Computed values

marcasite CrSb₂ by r2SCAN+rVV10 -> theoretical density 7.09 g/cm³, ΔE vs. competing phases 15 meV atom⁻¹, crystal binding energy relative to isolated atoms 3.20 eV/atom, total DOS at the Fermi energy 0.24 per eV per atom; vs lab value: density = 7.25 g/cm³ (loellingite, 80 K)
K₂IrBr₂F₄ in C2/m by r²SCAN -> theoretical density 4.18 g/cm³, ΔE vs. competing phases 21 meV atom⁻¹, crystal binding energy relative to isolated atoms 3.63 eV/atom
BiCuMo₂O₈ in I4̄ by r2SCAN+rVV10 -> theoretical density 6.66 g/cm³, ΔE vs. competing phases 34 meV atom⁻¹, crystal binding energy relative to isolated atoms 5.22 eV/atom
Cs₂NaYBr₆ in I4/m by r2SCAN+rVV10 -> theoretical density 4.04 g/cm³, crystal binding energy relative to isolated atoms 3.70 eV/atom; vs lab value: Cs2NaYBr6 (Fm-3m): density = 3.9 g/cm³ (Ce-doped)
BaMn₃CuAs₃ in Cmmm by r²SCAN -> theoretical density 5.89 g/cm³, ΔE vs. competing phases 47 meV atom⁻¹, crystal binding energy relative to isolated atoms 3.71 eV/atom
NaMgBO₃ in C2/c by r²SCAN -> theoretical density 2.97 g/cm³, ΔE vs. competing phases -5 meV atom⁻¹, crystal binding energy relative to isolated atoms 5.54 eV/atom
W₅Si₂B in I4/mcm by r²SCAN -> theoretical density 15.15 g/cm³, ΔE vs. competing phases 72 meV atom⁻¹, crystal binding energy relative to isolated atoms 7.07 eV/atom, total DOS at the Fermi energy 0.40 per eV per atom
ZrO2 in C2/m by PBEsol -> theoretical density 4.64 g/cm³; vs lab value: ZrO2 (phase not stated): density = 5.68 g/cm³ (powder, 298 K)
Cs₃Au₂F₉ in C2/m by r²SCAN -> theoretical density 5.59 g/cm³, ΔE vs. competing phases 33 meV atom⁻¹, crystal binding energy relative to isolated atoms 3.26 eV/atom
MgHf₂O₅ in Cc, spin-unpolarized by r²SCAN -> theoretical density 8.32 g/cm³, crystal binding energy relative to isolated atoms 7.05 eV/atom
Hf(SeO₃)₂ in P2₁/c by r2SCAN+rVV10 -> theoretical density 5.15 g/cm³, ΔE vs. competing phases 34 meV atom⁻¹, crystal binding energy relative to isolated atoms 5.05 eV/atom
BaZn(CO₃)F₂ in P6₃/m by r²SCAN -> theoretical density 4.99 g/cm³, crystal binding energy relative to isolated atoms 5.25 eV/atom
K2HgSe2 in C2/m by r2SCAN+rVV10 -> theoretical density 4.11 g/cm³, crystal binding energy relative to isolated atoms 2.57 eV/atom
NbMoO₃Br₅ in P1, spin-unpolarized by vdW-DF3-opt2 -> theoretical density 4.19 g/cm³
AlRuO₄ in I4₁md by r²SCAN -> theoretical density 5.44 g/cm³, ΔE vs. competing phases -11 meV atom⁻¹, crystal binding energy relative to isolated atoms 5.53 eV/atom
double perovskite LiSm₂IrO₆ by r²SCAN -> theoretical density 8.41 g/cm³, ΔE vs. competing phases -18 meV atom⁻¹
Cs₂PbPdCl₆ in I4/mmm, spin-unpolarized by r2SCAN+rVV10 -> theoretical density 4.42 g/cm³, crystal binding energy relative to isolated atoms 3.28 eV/atom, total DOS at the Fermi energy 0.179 per eV per atom
RbLiF₂ in P4/nmm by r²SCAN -> theoretical density 3.15 g/cm³, crystal binding energy relative to isolated atoms 3.92 eV/atom
Tl₂SiS₃ in P1̄ by r2SCAN+rVV10 -> theoretical density 5.32 g/cm³, ΔE vs. competing phases 27 meV atom⁻¹, crystal binding energy relative to isolated atoms 3.79 eV/atom; vs lab value: density = 5.62 g/cm³ (triclinic, calculated from lattice parameters, X-ray)
LiAgS in Fddd by r2SCAN+rVV10 -> theoretical density 4.70 g/cm³, ΔE vs. competing phases 33 meV atom⁻¹, crystal binding energy relative to isolated atoms 3.40 eV/atom
rock-salt KI by r2SCAN+rVV10 -> theoretical density 3.21 g/cm³, ΔE vs. competing phases -292 meV atom⁻¹, crystal binding energy relative to isolated atoms 2.88 eV/atom; vs lab value: density = 3.13 g/cm³ (cubic, specific gravity), cohesive energy = 125.1 kcal/mol
KAu₂Bi in P6₃/mmc, spin-unpolarized by r²SCAN -> theoretical density 8.66 g/cm³, crystal binding energy relative to isolated atoms 2.69 eV/atom, total DOS at the Fermi energy 0.31 per eV per atom
InVF3 in C2/m by r2SCAN+U -> theoretical density 3.87 g/cm³, ΔE vs. competing phases 81 meV atom⁻¹
SrY₂H₆ in P3̄m1 by r²SCAN -> theoretical density 3.85 g/cm³, ΔE vs. competing phases 44 meV atom⁻¹, crystal binding energy relative to isolated atoms 3.38 eV/atom, total DOS at the Fermi energy 0.30 per eV per atom
AlB2-type NbB₂ by r²SCAN -> theoretical density 6.87 g/cm³, crystal binding energy relative to isolated atoms 7.03 eV/atom, total DOS at the Fermi energy 0.33 per eV per atom; vs lab value: density = 6.97 g/cm³ (hexagonal), cohesive energy = 480.3 kcal/mol, or 6.943 eV per atom (derived from the formation enthalpy)
GdSc₂UO₆ in Pmc2₁ by r2SCAN+U -> theoretical density 7.53 g/cm³, ΔE vs. competing phases 24 meV atom⁻¹
Tl4Sb4O13 in F-43m by r²SCAN -> theoretical density 8.55 g/cm³, ΔE vs. competing phases 76 meV atom⁻¹, crystal binding energy relative to isolated atoms 3.92 eV/atom, total DOS at the Fermi energy 0.02 per eV per atom
NH4H2PBr2 in P21/m by r2SCAN+D4 -> theoretical density 2.12 g/cm³
Ir₃Se₂Br₅ in P1̄ by r2SCAN+D4 -> theoretical density 7.65 g/cm³
La₂Mo₅N₉ in P4/mmm by r²SCAN -> theoretical density 7.45 g/cm³, crystal binding energy relative to isolated atoms 5.77 eV/atom, total DOS at the Fermi energy 0.29 per eV per atom
WCl6 in R-3 by r2SCAN+rVV10 -> theoretical density 3.75 g/cm³, ΔE vs. competing phases -137 meV atom⁻¹, crystal binding energy relative to isolated atoms 3.42 eV/atom; vs lab value: density = 3.52 g/cm³ (rhombohedral, 298 K)
Ca3Ni5Ga in I212121 by r²SCAN -> theoretical density 5.69 g/cm³, ΔE vs. competing phases 17 meV atom⁻¹, crystal binding energy relative to isolated atoms 3.82 eV/atom, total DOS at the Fermi energy 0.45 per eV per atom